[DFT-PBEsol] Y₄InSnC₂ (space group P6̄m2, #187), (112̄0) facet, 5.4 Å thick film: workfunction = 3.04 eV
[HISS+SOC] MgIr₂Zn₆, (112̄0) thin film, film thickness ca. 7 Å, Miller–Bravais indices {10-10} in the hexagonal parent, In substitution at the outermost Zn positions: workfunction = 4.29 eV
[HSE12s] Mg₃Zr₂ (space group R3̄m, #166), (101̄1) facet, 11.0 Å thick film: workfunction = 3.70 eV
[DFT-PBEsol] Ba₂Mg₂ScBi₄ (space group C2/m, #12), (001) facet, 7.2 Å thick film: workfunction = 2.99 eV
[DFT (r2SCAN)] YPtAg, (010) thin film, slab thickness of about 14 Å, indexed in the ordered cell, Y atoms nearest the surface replaced with Nd (remark: doubtful: the cell isn't fully relaxed): workfunction = 2.04 eV
[r2SCAN+SOC] ScHfRhZn (space group P4mm, #99), (110) facet, 6.9 Å thick film: workfunction = 4.00 eV
[DFT-PBEsol] IrCo₂Al, (110) thin film, approximately 7 Å thick: workfunction = 5.02 eV
[DFT-PBEsol] ordered Ba₀.₅Ca₀.₅Au (space group P4/mmm, #123), (110) facet, 10.6 Å thick film: workfunction = 2.62 eV
[DFT-PBEsol] Ta5Nb4Pt, (110) film, about 9 Å thick ({110} on the underlying cubic axes): workfunction = 4.69 eV
[DFT (r2SCAN)] GaO (space group P41212), (001) surface, 13.5 Å film: workfunction = 5.41 eV
[DFT-PBEsol] Ni₃AgAl₄ (space group P4/mmm, #123), (110) facet, 8.1 Å thick film: workfunction = 4.70 eV
[DFT (LDA)] Sr2Pd2Ag (space group P4/mbm), (100) surface, 18.5 Å film: workfunction = 2.70 eV